With RPBE, we obtain for the (110) surface of MnFePdSi [F4̄3m] (8.2 Å thin film) a DOS within ~0.2 eV of EF of 0.642 states/eV per atom, a spin polarization near the Fermi level of 14.90 % and a max. atomic spin moment ms of 3.926 μB.